Formula, Symmetry, Functional, Computed band gap Eg [eV]
Cs2MgI4, Fd-3m, r2SCAN, 3.67